DFT results

1. Mg on Ga's site with added H near the interface of Si3N4 on the polar faces of GaN, distance from interface 1 3.2 Å, within GaN, (0001) Ga-face in contact with Si$_{3}$N$_{4}$: HSE06 (remark: one site in one model; its depth differs with its charge; not checked against measurements) binding energy (positive if bound) relative to a free H atom (Fermi level at the VBM of GaN) 5.29 eV, binding energy (positive if bound) relative to a free H atom (Fermi level at mid-gap of GaN) 3.68 eV, binding energy (positive if bound) relative to a free H atom (Fermi level at the CBM of GaN) 2.08 eV
2. N on O's site with added H near the interface of amorphous Al2O3 on amorphous In3GaZn2O8, 2.4 Å into the amorphous In3GaZn2O8 from interface 1: r2SCAN (remark: one site in one model; not checked against measurements) binding energy (positive if bound) relative to a free H atom (charge 0 before and after) 4.68 eV, binding energy (positive if bound) relative to a free H atom (Fermi level at the CBM of amorphous In3GaZn2O8) 4.68 eV
3. substitutional carbon (C_O) with additional hydrogen near the a-SiO$_{2}$/a-InGaZnO$_{4}$ heterointerface, distance from interface 2 into the amorphous InGaZnO$_{4}$: 6.4 Å: HSE06 (remark: one site in one model; includes a wider rearrangement of the stack; an unsure charge correction; not checked against measurements) binding energy (positive if bound) relative to a free H atom (charge +5 before and after) 5.28 eV, binding energy (positive if bound) relative to a free H atom (Fermi level at the CBM of amorphous InGaZnO4) 3.21 eV
4. B on C's site with added H near the SiO$_{2}$/4H-SiC(11$\bar{2}$0) interface, interface 1, depth 2.2 Å on the 4H-SiC side: HSE06 (remark: one site in one model; includes a wider rearrangement of the stack; not checked against measurements) binding energy (positive if bound) relative to a free H atom (charge +1 before and after) 2.18 eV, binding energy (positive if bound) relative to a free H atom (charge 0 before and after) 3.14 eV
5. Fe on Ga's site with added H near the interface of amorphous HfO2 on amorphous InGaZnO4, 2.9 Å into the amorphous InGaZnO4 from interface 1: HSE06 (remark: one site in one model; not checked against measurements) binding energy (positive if bound) relative to a free H atom (charge +1 before and after) 4.42 eV, binding energy (positive if bound) relative to a free H atom (charge 0 before and after) 2.83 eV, binding energy (positive if bound) relative to a free H atom (Fermi level at the VBM of amorphous InGaZnO4) 5.17 eV, binding energy (positive if bound) relative to a free H atom (Fermi level at mid-gap of amorphous InGaZnO4) 4.39 eV, binding energy (positive if bound) relative to a free H atom (Fermi level at the CBM of amorphous InGaZnO4) 3.08 eV
6. an O dangling bond (backed by one Al) with added H near the interface of amorphous Al2O3 on monolayer MoS2, 0.3 Å into the amorphous Al2O3 from interface 2: HISS (remark: one site in one model; includes a wider rearrangement of the stack; a lower structure may be missing; a form with H as a separate proton is probably lower; not checked against measurements) binding energy (positive if bound) relative to a free H atom (Fermi level at the VBM of monolayer MoS2) 3.11 eV
7. N_Si + H near the SiO$_{2}$/Si(001) interface (model 2), z = 3.1 Å into Si, with z = 0 at interface 1: HSE06 (remark: one site in one model; not checked against measurements) binding energy (positive if bound) relative to a free H atom (charge 0 before and after) 3.13 eV, binding energy (positive if bound) relative to a free H atom (Fermi level at the VBM of Si) 2.95 eV, binding energy (positive if bound) relative to a free H atom (Fermi level at mid-gap of Si) 3.13 eV, binding energy (positive if bound) relative to a free H atom (Fermi level at the CBM of Si) 2.90 eV
8. N on Si's site with added H near the interface of Si4O5N2 on Si(001), 2.1 Å into the Si from interface 1: HISS (remark: one site in one model; includes a wider rearrangement of the stack; the passivant doesn't stay bonded at the defect; not checked against measurements) binding energy (positive if bound) relative to a free H atom (charge +1 before and after) 1.71 eV, binding energy (positive if bound) relative to a free H atom (charge 0 before and after) 3.57 eV, binding energy (positive if bound) relative to a free H atom (Fermi level at the VBM of Si) 2.43 eV, binding energy (positive if bound) relative to a free H atom (Fermi level at mid-gap of Si) 3.13 eV, binding energy (positive if bound) relative to a free H atom (Fermi level at the CBM of Si) 3.57 eV
9. nitrogen dangling bond with two Al neighbours and one Ga neighbour plus an added H atom, near the interface of Si$_{3}$N$_{4}$ grown on the polar faces of Al$_{0.25}$Ga$_{0.75}$N, distance from interface 2 1.0 Å, within Al$_{0.25}$Ga$_{0.75}$N, (000$\bar{1}$) N-face in contact with Si$_{3}$N$_{4}$: HISS (remark: one site in one model; a lower structure may be missing; not checked against measurements) binding energy (positive if bound) relative to a free H atom (charge 0 before and after) 4.86 eV, binding energy (positive if bound) relative to a free H atom (Fermi level at the VBM of Al0.25Ga0.75N) 4.86 eV, binding energy (positive if bound) relative to a free H atom (Fermi level at mid-gap of Al0.25Ga0.75N) 4.46 eV, binding energy (positive if bound) relative to a free H atom (Fermi level at the CBM of Al0.25Ga0.75N) 2.16 eV
10. substitutional carbon (C_O) with additional hydrogen near the a-HfO$_{2}$/a-In$_{3}$GaZn$_{2}$O$_{8}$ heterointerface, distance from interface 1 into the amorphous In$_{3}$GaZn$_{2}$O$_{8}$: 2.5 Å: HSE06 (remark: one site in one model; includes a wider rearrangement of the stack; its depth differs with its charge; the passivant doesn't stay bonded at the defect; not checked against measurements) binding energy (positive if bound) relative to a free H atom (charge +4 before and after) 1.97 eV, binding energy (positive if bound) relative to a free H atom (charge +3 before and after) 3.43 eV, binding energy (positive if bound) relative to a free H atom (Fermi level at the VBM of amorphous In3GaZn2O8) 3.93 eV, binding energy (positive if bound) relative to a free H atom (Fermi level at mid-gap of amorphous In3GaZn2O8) 2.80 eV, binding energy (positive if bound) relative to a free H atom (Fermi level at the CBM of amorphous In3GaZn2O8) 1.92 eV
11. O vacancy with added H near the amorphous HfO$_{2}$/amorphous SiO$_{2}$ interface, distance from interface 1 into the amorphous SiO$_{2}$: 0.8 Å: HISS (remark: one site in one model; a nearby site is lower; a lower state of another sort isn't counted; includes a wider rearrangement of the stack; an unsure charge correction; not checked against measurements) binding energy (positive if bound) relative to a free H atom (Fermi level at the CBM of amorphous HfO2) 3.05 eV
12. substitutional nitrogen (N_O) with additional hydrogen near the a-Al$_{2}$O$_{3}$/a-InGaZnO$_{4}$ heterointerface, distance from interface 2 into the amorphous InGaZnO$_{4}$: 2.7 Å: r2SCAN (remark: one site in one model; a nearby site is lower; a lower state of another sort isn't counted; includes a wider rearrangement of the stack; an unsure charge correction; the passivant doesn't stay bonded at the defect; its depth differs with its charge; not checked against measurements) binding energy (positive if bound) relative to a free H atom (charge +3 before and after) 4.21 eV
13. substitutional carbon (C_O) with additional hydrogen near the a-Al$_{2}$O$_{3}$/a-InGaZn$_{4}$O$_{7}$ heterointerface, distance from interface 1 into the amorphous Al$_{2}$O$_{3}$: 0.3 Å: r2SCAN (remark: one site in one model; includes a wider rearrangement of the stack; its depth differs with its charge; the passivant doesn't stay bonded at the defect; a nearby site is lower; a lower state of another sort isn't counted; an unsure charge correction; not checked against measurements) binding energy (positive if bound) relative to a free H atom (Fermi level at the VBM of amorphous InGaZn4O7) 4.12 eV, binding energy (positive if bound) relative to a free H atom (Fermi level at mid-gap of amorphous InGaZn4O7) 3.46 eV
14. O vacancy plus H close to the interface between orthorhombic-phase Hf$_{0.5}$Zr$_{0.5}$O$_{2}$(100) and amorphous SiO$_{2}$, 0.7 Å beyond interface 1, inside orthorhombic Hf$_{0.5}$Zr$_{0.5}$O$_{2}$: r2SCAN (remark: one site in one model; the defect moves or rebonds away from this site; the passivant doesn't stay bonded at the defect; includes a wider rearrangement of the stack; its depth differs with its charge; not checked against measurements) binding energy (positive if bound) relative to a free H atom (Fermi level at the VBM of orthorhombic Hf0.5Zr0.5O2) 4.87 eV, binding energy (positive if bound) relative to a free H atom (Fermi level at mid-gap of orthorhombic Hf0.5Zr0.5O2) 2.65 eV
15. B on Si's site with added H near the interface of pseudomorphic Si0.75Ge0.25 on Si(001), z = 0.7 Å into Si, with z = 0 at interface 1: r2SCAN (remark: one site in one model; the passivant doesn't stay bonded at the defect; not checked against measurements) binding energy (positive if bound) relative to a free H atom (charge -1 before and after) 0.48 eV
16. an N dangling bond (backed by two Si) with added H near the interface of SiO2 on Si3N4 (model 2), 2.9 Å into the amorphous Si3N4 from interface 2: HSE06 (remark: one site in one model; a lower structure may be missing; not checked against measurements) binding energy (positive if bound) relative to a free H atom (charge 0 before and after) 5.16 eV, binding energy (positive if bound) relative to a free H atom (Fermi level at the VBM of amorphous Si3N4) 5.16 eV, binding energy (positive if bound) relative to a free H atom (Fermi level at mid-gap of amorphous Si3N4) 4.02 eV, binding energy (positive if bound) relative to a free H atom (Fermi level at the CBM of amorphous Si3N4) 1.80 eV